Calculated properties

* CaZn2(PO4)2 in P-1, at 300 K: r²SCAN median free path (heat carriers) 35 nm, median speed (heat carriers) 2.8 km/s, median lifetime (heat carriers) 8.6 ps
* Au2SrF8 in No. 97, at a temperature of 300 K: r²SCAN median free path (heat carriers) 19 nm, median speed (heat carriers) 1.5 km/s, median lifetime (heat carriers) 12 ps
* Ga3O7P in No. 160, at a temperature of 600 K: r²SCAN median free path (heat carriers) 14 nm, median speed (heat carriers) 3.4 km/s, median lifetime (heat carriers) 4.1 ps
* PtCo2S4 in No. 227, at a temperature of 600 K: r²SCAN median free path (heat carriers) 38 nm, median speed (heat carriers) 2.4 km/s, median lifetime (heat carriers) 13 ps
* SnCrPtO6 in No. 102, at a temperature of 600 K: r²SCAN median free path (heat carriers) 39 nm, median speed (heat carriers) 3.5 km/s, median lifetime (heat carriers) 9.2 ps
* Gd2O2Se in No. 164, at a temperature of 600 K: r²SCAN median free path (heat carriers) 20 nm, median speed (heat carriers) 2.4 km/s, median lifetime (heat carriers) 8.9 ps
* SnHfO4 in No. 65, at a temperature of 600 K: r²SCAN median free path (heat carriers) 31 nm, median speed (heat carriers) 3.4 km/s, median lifetime (heat carriers) 8.0 ps
* alpha-NbO5P, at a temperature of 300 K: r²SCAN median free path (heat carriers) 26 nm, median speed (heat carriers) 3.5 km/s, median lifetime (heat carriers) 7.3 ps
* Ca3BO3As in No. 194, at a temperature of 600 K: r²SCAN median free path (heat carriers) 7.6 nm, median speed (heat carriers) 3.1 km/s, median lifetime (heat carriers) 2.4 ps
* SrCuF4 in I4/mcm, at 300 K: r²SCAN median free path (heat carriers) 27 nm, median speed (heat carriers) 2.4 km/s, median lifetime (heat carriers) 9.7 ps
* Cu3CaO4 in No. 223, at a temperature of 300 K: r²SCAN median free path (heat carriers) 51 nm, median speed (heat carriers) 3.7 km/s, median lifetime (heat carriers) 13 ps
* VO(AsO4) in P21/c, at 600 K: r2SCAN+rVV10 median free path (heat carriers) 13 nm, median speed (heat carriers) 2.8 km/s, median lifetime (heat carriers) 3.7 ps
* ZnCr2Se2S2 in F-43m, at 600 K: r²SCAN median free path (heat carriers) 100 nm, median speed (heat carriers) 2.8 km/s, median lifetime (heat carriers) 27 ps
* Li3As in No. 194, at a temperature of 300 K: r²SCAN median free path (heat carriers) 14 nm, median speed (heat carriers) 3.2 km/s, median lifetime (heat carriers) 4.2 ps
* ZrCrO4 in No. 13, at a temperature of 600 K: r2SCAN+U median free path (heat carriers) 11 nm, median speed (heat carriers) 4.0 km/s, median lifetime (heat carriers) 2.4 ps
* VS3 in No. 11, at a temperature of 600 K: r2SCAN+rVV10 median free path (heat carriers) 14 nm, median speed (heat carriers) 3.2 km/s, median lifetime (heat carriers) 3.9 ps
* AlFeTeO6 in No. 163, at a temperature of 300 K: r2SCAN+U median free path (heat carriers) 42 nm, median speed (heat carriers) 4.0 km/s, median lifetime (heat carriers) 10 ps
* HoTeO3Cl in No. 62, at a temperature of 300 K: r²SCAN median free path (heat carriers) 15 nm, median speed (heat carriers) 2.0 km/s, median lifetime (heat carriers) 5.8 ps
* Be2GeSiAs4 in I-4, at 300 K: r²SCAN median free path (heat carriers) 410 nm, median speed (heat carriers) 3.0 km/s, median lifetime (heat carriers) 110 ps
* BiS2 in No. 12, at a temperature of 300 K: r2SCAN+rVV10 median free path (heat carriers) 17 nm, median speed (heat carriers) 1.5 km/s, median lifetime (heat carriers) 12 ps
* Al2CS in No. 115, at a temperature of 600 K: r²SCAN median free path (heat carriers) 54 nm, median speed (heat carriers) 4.6 km/s, median lifetime (heat carriers) 11 ps
* CoCaF6 in No. 148, at a temperature of 300 K: r2SCAN+U median free path (heat carriers) 10 nm, median speed (heat carriers) 3.1 km/s, median lifetime (heat carriers) 3.5 ps
* FeAl3 in P42/mnm, at 300 K: r²SCAN median free path (heat carriers) 46 nm, median speed (heat carriers) 4.5 km/s, median lifetime (heat carriers) 9.5 ps
* Nb2ZrZnO8 in No. 3, at a temperature of 300 K: r²SCAN median free path (heat carriers) 13 nm, median speed (heat carriers) 2.9 km/s, median lifetime (heat carriers) 4.1 ps